Calculated properties

harmonic transition-state theory on optB88-vdW//rev-vdW-DF2 predicts that Ru(CO)2(ads) → Ru(CO)(ads) + CO(ads) on Ru(10-15) (remark: the same calculation in rev-vdW-DF2 missed its lab check on barriers) has a decadic logarithm of the forward rate coefficient in s⁻¹ at 200 °C of 12.1, a decadic logarithm of the forward rate coefficient in s⁻¹ at 300 °C of 12.2, a decadic logarithm of the forward rate coefficient in s⁻¹ at 400 °C of 12.2 and a log10 of the site-normalized backward rate constant in s⁻¹ at unit coverages, 300 °C of 11.6.
HSE06-D3(BJ)//r2SCAN+rVV10 predicts that the etch step (*O)(*Si)(*SiF)SiF + HF(g) → (*O)(*SiF)SiF2 + *SiH (HF breaking the Si-Si back bond; O inserted in one of its back bonds) on Si(100)-(2×1), with one F on each dimer atom (1.18 nm² cell) (remark: not checked against measurements) has an E_ads of the reactant (negative if bound) of -0.36 eV and a product energy relative to the separated reactants of -1.25 eV.
r2SCAN+rVV10 predicts that acetylacetone (enol) adsorbed on hydroxylated hexagonal La2O3(0001), with 10.0 OH per nm² (coverage 0.83 per nm², intact) (remark: not checked against measurements; one of several forms of this termination; the surface is metastable, as it has a lower form; at best metastable, as a reacted form is lower in r2SCAN+rVV10; a bond of the surface opens) has a binding energy to the surface (negative if bound) of -1.17 eV.
r2SCAN+rVV10 gives the reaction Si-N + NH3 → Si-NH2 + H-N of one molecule with one Si-N bond in amorphous phase of Si2N2O (single site selected for low ETS, d(Si–N) = 1.76 Å, attacked Si bonded to 2 O + 2 N, leaving N to 3 Si, ∠Si–N–Si = 116° and 130° from this bond) (remark: this method missed its lab check on reaction energies; a learned potential made the glass) a ΔGr (T = 25 °C, pi = 1 bar for every gas) of -0.17 eV, a ΔGr (T = 400 °C, pi = 1 bar for every gas) of 0.46 eV and a ΔGr (T = 900 °C, pi = 1 bar for every gas) of 1.25 eV.
HSE06 ΔSCF on r2SCAN+rVV10 geometries gives an O atom (bonded to Mo; accepting an H bond from O) of intact adsorbed MoO2Cl2 on hydroxylated (-111) surface of monoclinic ZrO2 with 4.5 bridging OH groups per nm² (surface coverage 0.75 nm⁻²) (remark: its lab check passed, but had no case like this; a bond of the surface opens) an O 1s BE (vs. E_vac of the adsorbate-free surface, one-point calibration to experiment) of 535.74 eV and a ΔBE(O 1s) vs. the substrate peak of 1.11 eV.
LAK on r2SCAN geometries predicts that an O atom (bonded to 1 Ga and 2 Zn at 1.79 to 1.97 Å) in amorphous InGaZnO4 generated with a cooling rate of 3 K/ps (melt-quench model no. 4, without defects) (remark: such values missed their lab check; a learned potential made the glass) has a ¹⁷O quadrupolar coupling constant C_Q of 4.91 MHz.
B3LYP-D4/C-PCM gives the third transition state in the aqueous cleavage of the B-O bond of B(OH)2-OSi(OH)3 (a cluster model of borosilicate glass) by HF with HCl (3 further explicit waters, etchant at 1 mol/L, its parts already together, associative path; at this point: B-O breaks) a B–O distance to the leaving group of 2.004 Å and an imag. freq. (abs. value) of 183 cm-1.
r²SCAN gives O_i point defect near the interface of a-HfO2 on a-InGaZnO4 (1.8 Å into the amorphous HfO2 from interface 1, bonded to 3 Hf at charge +2, bonded to 1 Ga + 2 Hf + 1 In at charge -2) (remark: one site in one model; the defect moves or rebonds away from this site; its depth differs with its charge; the same calculation in HSE06 missed its lab check) an effective correlation energy U for defect charge q = -1 of -1.54 eV.
ωB97M-V//ωB97X-D3(BJ) predicts that gaseous TiMe2 (name: dimethyltitanium) has a multiplicity of the most stable spin state of 3.
r2SCAN + harmonic transition-state theory predicts that O migration by the interstitial mechanism in V (Im-3m) (under 1 bar each of H2O and H2, as if the solution stayed dilute and no compound formed) (remark: this method missed its lab check on diffusivities; run without spin, though r2SCAN would give the crystal moments; beyond the dilute limit, so only a formal value) has a log10 P (permeability in atoms/m/s, T = 100 °C) of 36.4, a log10 P (permeability in atoms/m/s, T = 400 °C) of 29.3 and a log10 P (permeability in atoms/m/s, T = 800 °C) of 26.1.
CCSD(T)//ωB97X-D3(BJ) predicts that I⁻ formation from gaseous SiClI by electron-induced ion-pair dissociation, leaving SiCl⁺ (remark: not checked against measurements) has a thermodynamic energy threshold E_thr at 0 K of 7.23 eV.
r2SCAN on r2SCAN+rVV10 geometries predicts that a surface Hf atom (bonded to 5 O, and to O of the adsorbate; 0.9 Å below the adsorbate-free surface's top heavy atom) beside reacted acetic acid (split into C2H3O (on Hf and O) and OH (on Hf)) on bare (001) surface of monoclinic HfO2 (surface coverage 0.95 nm⁻²) (remark: the surface is metastable, as it has a lower form; other products may be lower) has a net Bader charge of the hafnium atom in the ground state of 2.64 e and a Bader charge on Hf in the core-hole state, including the charge of the hole of 2.78 e.
RPBE ΔSCF on r2SCAN+rVV10 geometries predicts that a C atom (in C5H5Ru; bonded to H, 2 C and Ru; one of 5 alike) of the adsorbed product of the step RuCp2 → Ru(C5H5)* + C5H5* on Rh(111) (clean surface) (surface coverage 1.01 nm⁻²) (remark: not checked against measurements; the product may have lower forms) has a C 1s core-level shift relative to C bonded to H, 2 C and Ru in gas-phase RuCp2 (adsorbate-free surface's work function added) of -0.54 eV.
ωB97M(2) with measured sublimation enthalpies and rev-vdW-DF2's formation energy of the solid gives the reaction Co(iPr-dad)2(g) + 2 SiH3N(CH3)2(g) → CoSi2(s) + 2 HN(CH3)2(g) + 10/3 CH3CCH(g) + 2 CH3CN(g) + C2H4(g) + 19/3 H2(g) + N2(g) (iPr-dad: 1,4-diisopropyl-1,4-diazabutadiene) (remark: the same calculation in ωB97M-V missed its lab check) an enthalpy of reaction at 298 K of 7.84 eV.
B3LYP-D4/C-PCM gives the aqueous cleavage of the Si-O bond of Si(OH)3-OAl(OH)3⁻ (a cluster model of a silicate of Al) by H3PO4 (plus 3 explicit H2O, etchant conc. 1 M, proceeding associatively) (remark: this method missed its lab check; the metal has fewer neighbors than in many solids, so may react far more easily than its film; the metal may hold too few waters; forms with a further bridge, which can be much lower, were left out) a free energy rise between the two structures that determine the ωB97M-V barrier (25 °C) of 86.6 kJ mol⁻¹.
LAK on r2SCAN+rVV10 geometries predicts that 2H-MoS2 (P63/mmc) with 12.5% of the Mo atoms replaced by Ta (2.3×10²¹ cm⁻³) (layered crystal in bulk form, neutral dopant superlattice, r2SCAN+rVV10 cell parameters of the undoped host, SOC excluded) (remark: the same calculation in HSE06 missed its lab check) has a calculated Eg(doped) − Eg(undoped), taken between host-like band edges of -0.143 eV.
r²SCAN predicts that interstitial tungsten diffusion in tetragonal TiAlN2 (I41/amd, #141) (ordered alloy) has a Bader charge on W at the saddle point of -0.21 e, a transition-state tungsten magnetic moment of 0.0 Bohr magnetons, a relaxation volume at the saddle point of 30.9 Å3, a d_min(W-N) at the TS of 1.94 Å, a d_min(W-Al) at the TS of 2.27 Å and a d_min(W-Ti) at the TS of 2.40 Å.
RPBE on r2SCAN geometries predicts that Ru_Ti in tetragonal TiAl3 (I4/mmm, #139) (remark: not checked against measurements) has a Ru impurity formation energy, referenced to bulk Ru and bulk Ti of 0.08 eV.
r2SCAN+rVV10 gives initially bare Mo(100), after adsorbing 1.3 N per nm² (0.79 nm² cell) (remark: r2SCAN+rVV10's magnetism here may be an artefact; this method missed its lab check on level shifts) a work function Φ of 3.94 eV and a ΔWF vs. unmodified surface of -0.21 eV.
r2SCAN+rVV10 predicts that HCl adsorbed on GaN(0001), with H on three in four of the top Ga atoms (coverage 0.95 per nm², intact) (remark: the slab has an unscreened polarization field; at best metastable, as a reacted form is lower in r2SCAN+rVV10) has an energy cost of deforming the surface to its adsorbed geometry of 0.00 eV, an adsorbate strain energy (distortion/interaction analysis) of 0.00 eV, an adsorbate-slab interaction energy, excluding deformation energies of -0.13 eV, a ΔEc,nl on adsorption (nonlocal dispersion term) of -0.06 eV, a ΔZPE of adsorption of 0.03 eV and a largest harmonic wavenumber of the adsorbed species of 2795 cm-1.
r2SCAN-D4/SMD//B3LYP-D4 with no outer waters gives the aqueous conversion of [Fe(CH3S)(H2O)5]²⁺ (octahedral, sextet, ligand bound by 1 thiol S) to [Fe(CH3S)(H2O)6]²⁺ (pentagonal bipyramidal, sextet, ligand bound by 1 thiol S) (balanced by liquid water; ligand, in any protonation state: methanethiolate) (remark: not checked against measurements; a ligand is largely a radical, so the oxidation state is only formal) a Gibbs energy change under standard-state conditions at 25 °C of 37.6 kJ mol⁻¹.
PBEsol predicts that Gd-substituted Al0.83Sc0.17N in the layered hexagonal phase, kept flat, with Gd at 2.08% cation-site occupancy (zero external stress, random alloy modelled by one Al39Sc8GdN48 SQS) (remark: not checked against measurements) has a lattice parameter a of 3.386 Å and a cell length c of 4.233 Å.
DD-RSH-CAM gives Br_O in α-quartz SiO2 (P3221, #154) (remark: a charge may not be stable; the host's gap may be too wide; this method missed its lab check) a (0/+1) defect level above the top of the valence band of 7.55 eV, a donor ionization energy (0/+1) of 3.37 eV, an acceptor ionization energy (−1/0) of 7.78 eV and a (−1/0) defect level below the bottom of the conduction band of 3.14 eV.
transition-state theory on rev-vdW-DF2//r2SCAN+rVV10 gives the reaction O-H* + HfCl4 → O-HfCl3* + HCl at a full inhibitor layer of (dimethylamino)trimethylsilane (bound by SiMe3(NMe2) + H* → SiC3H9* + C2H7N; 2.8 per nm²), less one molecule per cell, on OH-covered Cu2O(100) (5.6 bridging OH per nm²), a model for native Cu oxide (at a gas pressure of 10 Pa, in a 1.43 nm² simulation cell) (remark: not checked against measurements; with estimated vibrations) an Arrhenius Ea of the reaction from the adsorbed state at 250 °C of 1.06 eV, a log k (base 10, k in s⁻¹) for the surface reaction from the adsorbed state at 250 °C of 2.9, a lg(k_rev/s⁻¹), T = 250 °C of 11.1 and a log10 of the reaction probability at 250 °C of -2.3.